Simulation summary

HSE06 on r2SCAN geometries predicts that an ordered alloy with Mg on 1 of 8 Al sites in AlN (No. 186) (wurtzite, charge-neutral Al7MgN8 supercell, space group P3m1, uniaxial tension along [0001], other stress components relaxed) (remark: not checked against measurements; earlier instabilities weren't tested) has a tensile σ_ideal (estimated at r2SCAN ε_peak) of 37.9 GPa.